DFT results

reaction [CH3][N]1[Si]2[N]([CH3])[C]12[CH3]* → cyclo[C(CH3)(NCH3)N(CH3)Si]* on Ru(10-11) by harmonic transition-state theory on rev-vdW-DF2 (remark: this method missed its lab check on barriers; a bond is so stretched that an adsorbate may be little more than its pieces; further bonds break past the saddle) => log10 of the forward rate constant in s⁻¹ (200 °C) 11.9, log10 of the forward rate constant in s⁻¹ (300 °C) 12.5, log10 of the forward rate constant in s⁻¹ (400 °C) 12.9
H* + BCl* → B* + HCl* on Rh(111) by harmonic transition-state theory on r2SCAN+rVV10//rev-vdW-DF2 (remark: the same calculation in rev-vdW-DF2 missed its lab check on barriers; the slab's lower magnetic state isn't used) => log10 of the forward rate constant in s⁻¹ (200 °C, per site at unit coverages) -9.9, log10 of the forward rate constant in s⁻¹ (300 °C, per site at unit coverages) -5.8, log10 of the forward rate constant in s⁻¹ (400 °C, per site at unit coverages) -3.0, log10 of the backward rate constant in s⁻¹ (300 °C, per site at unit coverages) 8.4
Al(acac)(CH3)2* → Al(CH3)2* + acac* on the Al/Co-terminated CoAl(110) surface, acac: acetylacetonate by harmonic transition-state theory on optB88-vdW//rev-vdW-DF2 (remark: the same calculation in rev-vdW-DF2 missed its lab check on barriers; the program warned about an electronic state; only an estimate, as no saddle converged) => log10 of the forward rate constant in s⁻¹ (200 °C) 3.2, log10 of the forward rate constant in s⁻¹ (300 °C) 5.1, log10 of the forward rate constant in s⁻¹ (400 °C) 6.5, log10 of the backward rate constant in s⁻¹ (300 °C, per site at unit coverages) 8.8, log10 of the reaction probability per collision from the gas (300 °C) -0.5
the reaction Ir(cyclo[C(CHCH3)CHCHCHCH])(cod)* → Ir(cod)* + cyclo[C(CHCH3)CHCHCHCH]* on Ir(211), cod: 1,5-cyclooctadiene by harmonic transition-state theory on RPBE//rev-vdW-DF2 (remark: the barrier may be far too high, as the path may not begin at the reactant's lowest pose) => log10 of the forward rate constant in s⁻¹ (200 °C) 4.7, log10 of the forward rate constant in s⁻¹ (300 °C) 6.1, log10 of the forward rate constant in s⁻¹ (400 °C) 7.0, log10 of the backward rate constant in s⁻¹ (300 °C, per site at unit coverages) -7.9
CH3N(CH)CH2* dissociation to CH3N(CH)CH* + H* at the (111) surface of nickel by harmonic transition-state theory on RPBE//rev-vdW-DF2 => log10 of the forward rate constant in s⁻¹ (200 °C) 8.9, log10 of the forward rate constant in s⁻¹ (300 °C) 9.8, log10 of the forward rate constant in s⁻¹ (400 °C) 10.4, log10 of the backward rate constant in s⁻¹ (300 °C, per site at unit coverages) 7.5
the reaction Pt(CH2CHCH2)(CH2CHCH)* → Pt(CH2CHCH2)* + CH2CHCH* on Si-terminated PtSi(011) (axes b < a < c) by harmonic transition-state theory on optB88-vdW//rev-vdW-DF2 (remark: the same calculation in rev-vdW-DF2 missed its lab check on barriers; the barrier may be far too high, as the path may not begin at the reactant's lowest pose; DFT didn't follow the whole path) => log10 of the forward rate constant in s⁻¹ (200 °C) 4.6, log10 of the forward rate constant in s⁻¹ (300 °C) 6.1, log10 of the forward rate constant in s⁻¹ (400 °C) 7.1, log10 of the backward rate constant in s⁻¹ (300 °C, per site at unit coverages) 3.0
conversion of surface-bound cyclo[CCHCH(O)CHCHCH] to cyclo[CCCH(O)CHCHCH] by O adatoms, with OH* as co-product, on Mo(321) by harmonic transition-state theory on rev-vdW-DF2 (remark: this method missed its lab check on barriers) => log10 of the forward rate constant in s⁻¹ (200 °C, per site at unit coverages) 1.9, log10 of the forward rate constant in s⁻¹ (300 °C, per site at unit coverages) 3.9, log10 of the forward rate constant in s⁻¹ (400 °C, per site at unit coverages) 5.3, log10 of the backward rate constant in s⁻¹ (300 °C, per site at unit coverages) 2.3
dissociation of adsorbed CH3OH into CH3O* and H* on Al-terminated RuAl(100) by harmonic transition-state theory on optB88-vdW//rev-vdW-DF2 (remark: the same calculation in rev-vdW-DF2 missed its lab check on barriers) => log10 of the forward rate constant in s⁻¹ (200 °C) 10.6, log10 of the forward rate constant in s⁻¹ (300 °C) 11.0, log10 of the forward rate constant in s⁻¹ (400 °C) 11.2, log10 of the backward rate constant in s⁻¹ (300 °C, per site at unit coverages) 0.8, log10 of the reaction probability per collision from the gas (300 °C) 0.0
SiFI* → SiI* + F* on the Si-terminated (10-11) surface of hexagonal MoSi2 by harmonic transition-state theory on RPBE//rev-vdW-DF2 (remark: the surface itself rearranges) => log10 of the forward rate constant in s⁻¹ (200 °C) 8.0, log10 of the forward rate constant in s⁻¹ (300 °C) 8.8, log10 of the forward rate constant in s⁻¹ (400 °C) 9.3
dissociation of adsorbed CH2CNCH2 into adsorbed CH2CN and CH2 on the Si-terminated NiSi2(111) surface by harmonic transition-state theory on RPBE//rev-vdW-DF2 => log10 of the forward rate constant in s⁻¹ (200 °C) 5.9, log10 of the forward rate constant in s⁻¹ (300 °C) 7.4, log10 of the forward rate constant in s⁻¹ (400 °C) 8.5, log10 of the backward rate constant in s⁻¹ (300 °C, per site at unit coverages) 5.7
dissociation of adsorbed SiI3CH3 into SiI2CH3* and I* on Si-terminated C54 TiSi2(111) by harmonic transition-state theory on r2SCAN+rVV10//rev-vdW-DF2 (remark: the same calculation in rev-vdW-DF2 missed its lab check on barriers) => log10 of the forward rate constant in s⁻¹ (200 °C) 8.9, log10 of the forward rate constant in s⁻¹ (300 °C) 9.6, log10 of the forward rate constant in s⁻¹ (400 °C) 10.0, log10 of the backward rate constant in s⁻¹ (300 °C, per site at unit coverages) 0.9, log10 of the reaction probability per collision from the gas (300 °C) -2.4
SiH2CH3* dissociation to SiHCH3* + H* at the (111) surface of copper by harmonic transition-state theory on RPBE//rev-vdW-DF2 => log10 of the forward rate constant in s⁻¹ (200 °C) 10.0, log10 of the forward rate constant in s⁻¹ (300 °C) 10.5, log10 of the forward rate constant in s⁻¹ (400 °C) 10.9, log10 of the backward rate constant in s⁻¹ (300 °C, per site at unit coverages) 10.9